Simulation summary

With HSE06, we obtain for atomic sulfur adsorbed on suspended monolayer 2H-MoS2 subjected to 4% equibiaxial tension (remark: not checked against measurements) a binding energy of the free neutral atom to the sheet (positive if bound) of 1.74 eV.
With r2SCAN+rVV10, we obtain for an adatom of Li on free-standing monolayer 2H-WSe2 (remark: depends on the cell's size; a carrier spreads over the cell; not checked against measurements) a binding energy of the free neutral atom to the sheet (positive if bound) of 1.30 eV.